## Ca7Sn16IrO32 (P1)
r2SCAN results
shear modulus: 38 GPa
modulus of elasticity: 97 GPa

## BeIn2SiN4 (I-4)
r2SCAN results
magnetization M: 0.0 Bohr magnetons per atom

## LaScNiP2(10-14) surface (P6_3mc), without spin polarization
r2SCAN results
surface energy per unit area: 1.3 J/m²

## BaNb2O6 (Pmma)
r²SCAN+rVV10 results
heat of formation: -3.1 eV per atom

## Fe13Sb3 (Pm-3m)
r2SCAN results
highest magnetic moment on any atom: 2.95 Bohr magnetons
saturation magnetisation μ_0M_s: 1.88 T
magnitude of the spin polarization at the Fermi level: 58 %
min(E_non-FM) − EFM: 94 meV per magnetic atom

## Fe2TiSi (Fm-3m)
r2SCAN results
shear modulus: 171 GPa
modulus of elasticity: 419 GPa

## ScTi2O5 (C2/c)
r2SCAN results
heat of formation: -3.4 eV per atom

## CdSiAsP(1 1 0) surface (I2_12_12_1)
r²SCAN+rVV10 results
semilocal EA: 3.93 eV
ionization potential (semilocal DFT): 5.37 eV